MoTe2, sheet, +0.5% biaxial strain in its plane by DFT (PBEsol) → strain energy Es 0.460 meV/atom, mean normal membrane stress (tension positive) 0.544 N/m
ferroelectric orthorhombic HfO2, (001) biaxial strain, ε = +2% by DFT (PBEsol) (remark: doubtful) → strain energy Es 12.11 meV/atom
HfPtS4 in P2/m, (100) biaxial strain, ε = -2.4% by PBE+D3(BJ) → strain energy Es 11.31 meV/atom, mean biaxial stress (tension positive) -3.824 GPa
Hg2ClI in I4mm, +1% [110] uniaxial strain by rev-vdW-DF2 → strain energy Es 0.210 meV/atom, σ_uniaxial (tensile > 0) 0.283 GPa
KYS2 in R-3m, +1.5% [1-100] uniaxial strain by MACE-MPA-0 (machine-learned potential) → strain energy Es 1.354 meV/atom, σ_uniaxial (tensile > 0) 1.104 GPa
MgCdZnO3 in P3m1, +4.5% [0001] uniaxial strain by PET-OMAD-S (machine-learned potential) → strain energy Es 14.04 meV/atom, σ_uniaxial (tensile > 0) 7.897 GPa
wurtzite InAs in P63mc, (11-20) biaxial strain, ε = +1% by DFT (LDA) → strain energy Es 1.840 meV/atom, mean biaxial stress (tension positive) 1.077 GPa
FePtPd2Ni4 in Pmm2, -0.5% biaxial strain in the (010) plane by EAM (force field) → strain energy Es 0.322 meV/atom, mean biaxial stress (tension positive) -0.849 GPa